Task: estimate the r2SCAN result for a neutral N vacancy (next to 2 Al and 2 Ga) in indium gallium aluminum nitride In2GaAl2N5 (space group I-4m2) (supercell of 50 atoms).
Answer: average outward displacement of the defect's nearest neighbors 0.056 angstrom and maximum displacement of a host atom from its unrelaxed position 0.155 angstrom